DFT results

When the (130) surface of Zr6O (space group P2221) is calculated with r2SCAN meta-GGA, the work function Φ is 3.61 eV. When the (0 1 0) surface plane of ThWSi₂ (space group Pnma, orthorhombic) is calculated with r²SCAN+rVV10, the work function Φ is 3.68 eV. We ran r²SCAN+rVV10 on the (101̄1) surface plane of La₅Si₃ (space group P6₃/mcm, hexagonal) and found that its work function Φ is 2.88 eV. When the (101̄2) surface plane of TiIr₃Al₂ (space group P3̄m1, trigonal) is calculated with r2SCAN meta-GGA, the work function Φ is 4.89 eV. We ran r2SCAN meta-GGA on the (1 1 1) surface plane of YAgBi₂ (space group P4/nmm, tetragonal) and found that its work function Φ is 4.08 eV. When the (0 0 1) surface plane of LaMgNi₂ (space group Pmma, orthorhombic) (non-spin-polarized) is calculated with r2SCAN meta-GGA, the work function Φ is 3.46 eV. When the (3 0 1) surface plane of Ca₈Y (space group I4/mmm, tetragonal) is calculated with r2SCAN meta-GGA, the work function Φ is 3.03 eV. We ran r2SCAN meta-GGA on the (1 0 1̄) surface plane of Ti₆C₅ (space group C2/m, monoclinic) and found that its work function Φ is 3.93 eV. We ran r2SCAN meta-GGA on the (1 1 2) surface plane of LaIr₅Si₂ (space group Immm, orthorhombic) and found that its work function Φ is 4.18 eV. When the (101̄1) surface plane of Fe₃Si₂ (space group R3̄m, rhombohedral) is calculated with r2SCAN meta-GGA, the work function Φ is 4.69 eV. When the (10-11) surface of Hf3IrCu2 (space group P-3m1) is calculated with r2SCAN meta-GGA, the work function Φ is 3.52 eV. We ran r2SCAN meta-GGA on the (1 1 1) surface plane of α-Ta₅Si₃ and found that its work function Φ is 4.33 eV.